DFT results

Crystal  Case  Functional  Result
gaseous La(NMe2)3  -  PBE0-D3(BJ)  La-N distance (centre to ligand) 2.275 Å; intrinsic atomic orbital charge on the central La 1.10 e; Bader charge on the central La 1.99 e
gaseous La(NH2)3  -  PBE0-D3(BJ)  La-N distance (centre to ligand) 2.278 Å; intrinsic atomic orbital charge on the central La 1.23 e; Bader charge on the central La 2.08 e
gaseous La(NH2)3⁻  doublet, anion of: triamidolanthanum  ωB97X-D3(BJ)  La-N distance (center to ligand) 2.351 Å; N-La-N angle 110 degrees